* wurtzite SiGe [P63mc], +2% biaxial strain in the (0001) plane: revPBE calculated band gap E$_g$ 0.18 eV [experiment: Si0.5Ge0.5 (alloy, amorphous): optical gap 1.45 eV (film, hydrogenated a-Si,Ge:H, about 50 at.% Ge, glow discharge, Tauc plot)]